{"compound": "orthorhombic TaPt2Ni", "space_group": "Pmmn", "system": "(100) slab, 11.0 Å thin film", "method": "BLYP", "remark": "doubtful: it includes the strain energy of another functional's geometry", "E_surf [J/m2]": 1.49}
{"compound": "rhombohedral Ba2Pt6GaGe", "space_group": "R-3m", "system": "neutral Pt vacancy (V_Pt), 30-atom host supercell, chemical potentials taken from the elemental phases", "method": "HSE06", "remark": "doubtful: it includes the strain energy of another functional's geometry", "defect formation enthalpy ΔHf [eV]": 1.16}
{"compound": "triclinic CoPt4Cu5", "space_group": "P-1", "system": "(100) slab, 8.5 Å thin film", "method": "r²SCAN", "net spin moment [μ_B/atom]": 0.30}
{"compound": "HfIn2", "system": "(010) slab, roughly 14 Å in thickness, outermost In sites occupied by Sn", "method": "SCAN+rVV10", "electronic DOS in a window of about ±0.2 eV centered on the Fermi energy [states/eV per atom]": 0.432}